Simulation summary

Calculations on substitutional C on N sites at the (11$\bar{2}$1) twin boundary of WC-type TaN (most stable site, one solute atom per 0.66 nm²) with r²SCAN yield a r$_{min}$(C–Ta) measured from the solute of 2.19 Å, a r$_{min}$(C–N) measured from the solute of 2.82 Å, a Bader charge of the C solute of -1.75 e and a Voronoi polyhedral volume of the C solute atom of 10.8 Å^3.